Computed values

Calculations on ZnZr2Y in Immm with DFT (r2SCAN) yield a ΔEf of -0.12 eV atom⁻¹.

Calculations on CuCoSc3 in Fmmm with DFT (r2SCAN) yield a ΔEf of -0.17 eV atom⁻¹.

Calculations on Sn3RbAs3 in Pnma with r²SCAN+rVV10 yield a ΔEf of -0.33 eV atom⁻¹.

With DFT (r2SCAN), we obtain for PdLaBa2 in P4/nmm a ΔEf of -0.38 eV atom⁻¹.

Calculations on La2Ir4CuSn3 in P-4m2 with DFT (r2SCAN) yield a ΔEf of -0.57 eV atom⁻¹.

Calculations on Ca4SrBa in P2/m with DFT (r2SCAN) yield a ΔEf of 0.03 eV atom⁻¹.

With DFT (r2SCAN), we obtain for Al2Au4TiSc in P4/mmm a ΔEf of -0.61 eV atom⁻¹.

Calculations on NiAs-type cobalt monoantimonide with DFT (r2SCAN) yield a ΔEf of -0.03 eV atom⁻¹. Measurements on it find a formation enthalpy of -41.8 kJ/mol (hexagonal, 298 K).

With DFT (r2SCAN), we obtain for AgRh2Mg3Y3 in P-62m a ΔEf of -0.52 eV atom⁻¹.

Calculations on RuKO3 in R-3 with DFT (r2SCAN) yield a ΔEf of -1.40 eV atom⁻¹.

Calculations on baddeleyite-type scandium oxide fluoride with DFT (r2SCAN) yield a ΔEf of -4.08 eV atom⁻¹.

With r²SCAN+U, we obtain for CuMg30VO32 in Pmmm a ΔEf of -2.95 eV atom⁻¹.

Calculations on C40H20F10O6 in P-1 with r²SCAN+rVV10 yield a ΔEf of -0.32 eV atom⁻¹.

With DFT (r2SCAN), we obtain for Al3PdY in Pnma a ΔEf of -0.71 eV atom⁻¹.

With r²SCAN+U+rVV10, we obtain for Cu(NO3)2·6H2O in P-1 a ΔEf of -0.90 eV atom⁻¹. In the lab, Cu(NO3)2·6H2O (P-1) shows a formation enthalpy of -2110 kJ/mol for Cu(NO3)2(H2O)6 (298.15 K).

Calculations on ZrVIr in Amm2 with DFT (r2SCAN) yield a ΔEf of -0.67 eV atom⁻¹.